Calculated properties

## layered LiNbO₂
DFT-HSE06 results
calculated minimum vertical gap between the valence and conduction bands: 2.41 eV

## MnZn₅In₁₁AlSn₆Sb₂₄ (space group P1)
r²SCAN+rVV10 results
heat of formation: -0.13 eV atom⁻¹

## HfTa₂Co₂CuInSn₂ (space group P3m1)
DFT-r2SCAN results
G-modulus: 85.6 GPa
Young modulus: 217 GPa

## CsMg₅H₁₁ (space group P2₁)
DFT-HSE06 results
calculated bandgap: 3.91 eV

## Ta₂NbRe₂ (space group I4/mmm), (105)-oriented surface
DFT-r2SCAN results
workfunction: 4.74 eV

## Ba₃ZnO (space group I4/mcm), (100)-oriented surface
RPBE results
RPBE ΔE_ads(*N): -0.68 eV

## maslovite (BiPtTe), (100)-oriented surface
RPBE results
RPBE ΔE_ads(*O): 1.75 eV
E_ads of OOH (RPBE): 4.08 eV
RPBE-calculated ΔE_ads(O) − ΔE_ads(OOH): -2.33 eV

## Li₈GeO₆ (space group P6₃cm), (101̄0)-oriented surface
DFT-r2SCAN results
specific surface energy: 0.83 J/m^2